Calculated properties

- Hg₂Zn₂S₃Se (P3m1), +2.4% biaxial strain in the (11-20) plane: Stillinger-Weber (force field) E_strained − E_unstrained 9.140 meV per atom, mean in-plane stress (negative in compression) 2.524 GPa
- Hf₃ZrO₈ (I4̄2m): DFT (PBEsol) cell length a 5.036 Å, lattice constant c 10.29 Å, mass per unit volume 9.610 g/cm³, avg. NN distance r_NN 2.059 Å
- SnSi3O8 (Fmm2): MACE-MPA-0 (machine-learned potential) lowest optical phonon frequency at Γ (imaginary shown as negative) -136.4 cm⁻¹
- RhCo (R-3m), +2.4% biaxial strain in the (11-20) plane: LAK near-Fermi-level density of states (DOS, window half-width ≈ 0.2 eV) 0.833 states/eV per atom, mean Fermi velocity ⟨v_F⟩ 4.741 10⁵ m/s, electron spin polarization in an energy window around E_F -56.87 %, largest local magnetic moment (spin contribution) 2.211 Bohr magnetons